Computed values

compound	symmetry	method	result
Hf2Ir	Fd-3m	DFT-r2SCAN	density ρ 15.51 g/cm^3; energy relative to competing phases 42 meV per atom; atomisation energy per atom 7.39 eV atom⁻¹; Fermi-level density of states 0.87 per eV per atom
Mo3W	Fm-3m	DFT-r2SCAN	density ρ 12.47 g/cm^3; energy relative to competing phases 1 meV per atom; atomisation energy per atom 6.21 eV atom⁻¹; Fermi-level density of states 0.53 per eV per atom
MoMgBa2O6	Fm-3m	DFT-r2SCAN	density ρ 6.14 g/cm^3; energy relative to competing phases -38 meV per atom; atomisation energy per atom 5.74 eV atom⁻¹
La3IrO7	Cmcm	DFT-r2SCAN	density ρ 7.50 g/cm^3; energy relative to competing phases -3 meV per atom; atomisation energy per atom 6.39 eV atom⁻¹
MnCs2S2	Ibam	r2SCAN+rVV10	density ρ 4.01 g/cm^3; energy relative to competing phases -37 meV per atom; atomisation energy per atom 3.60 eV atom⁻¹
TcLa4Si5O18	P1	DFT-r2SCAN	density ρ 4.53 g/cm^3; atomisation energy per atom 6.57 eV atom⁻¹
Gd2NBr2	P-3m1	r2SCAN+rVV10	density ρ 7.05 g/cm^3; energy relative to competing phases -7 meV per atom; atomisation energy per atom 5.21 eV atom⁻¹; Fermi-level density of states 0.24 per eV per atom
HfYN2	R-3m	DFT-PBEsol	density ρ 9.72 g/cm^3; energy relative to competing phases -19 meV per atom; Fermi-level density of states 0.22 per eV per atom
Mo8Ca8Sr8Ba8O47S	Imm2	DFT-r2SCAN	density ρ 5.19 g/cm^3; energy relative to competing phases 55 meV per atom; atomisation energy per atom 5.72 eV atom⁻¹
IrNi3Sc2	R-3m	DFT-r2SCAN	density ρ 8.95 g/cm^3; energy relative to competing phases 14 meV per atom; atomisation energy per atom 5.48 eV atom⁻¹; Fermi-level density of states 0.96 per eV per atom
MnBa2O4	Pnma	DFT-r2SCAN	density ρ 5.64 g/cm^3; energy relative to competing phases 78 meV per atom; atomisation energy per atom 5.27 eV atom⁻¹
calcite-type vanadium(III) borate	R-3c	r2SCAN+U+rVV10	density ρ 4.08 g/cm^3; energy relative to competing phases -44 meV per atom